DFT results

## Ag5InSnSb (space group No. 25), (001) biaxial strain, ε = +1.5%
PBEsol results
mean atomic volume: 20 Å^3/atom